DFT results

Crystal	System	Functional	Result
the gas-phase ligand exchange MoO2(C2H5)Cl + Zn(C2H5)2 → MoO2(C2H5)2 + Zn(C2H5)Cl	-	ωB97X-D3(BJ)	Mo-C distance (new bond in the first product) 2.10 Å; Mo-C Mayer bond order (new bond in the first product) 0.99; Hirshfeld charge on the Mo in the first product 0.87 e; Zn-Cl distance (new bond in the second product) 2.11 Å; Zn-Cl Mayer bond order (new bond in the second product) 1.02; Hirshfeld charge on the Zn in the second product 0.50 e
transition state of the gas-phase protolysis MoCp2Cl2 + N2H4 → Mo(NH2NH)CpCl2 + CpH	along the singlet reaction coordinate	ωB97X-D3(BJ)	Mo-C distance (breaking bond) 2.61 Å; Mo-C Mayer bond order (breaking bond) 0.81; H-N distance (breaking bond) 1.37 Å; H-N Mayer bond order (breaking bond) 0.32; Mo-N distance (forming bond) 2.09 Å; Mo-N Mayer bond order (forming bond) 1.41
the product complex of the gas-phase reaction Mo(MeCp)(CO)2(NO) + SiH(OSiH3)3 → MoH(CO)2(NO) + Si(OSiH3)3(cyclo[C(CH3)CHCHCHCH])	singlet; second reactant: a molecular model of a hydride; surface modeled: silica	ωB97X-D3(BJ)	Mo-C distance (bond that the reaction breaks) 2.25 Å; Mo-C Mayer bond order (bond that the reaction breaks) 2.04; Si-H distance (bond that the reaction breaks) 2.42 Å; Si-H Mayer bond order (bond that the reaction breaks) 0.00; Mo-H distance (bond that the reaction forms) 1.73 Å; Mo-H Mayer bond order (bond that the reaction forms) 0.70